First-principles data

| compound | space group | functional | volume [Å3/atom] |
|---|---|---|---|
| SrCaSeS | P4/mmm | vdW-DF-cx | 26.3 |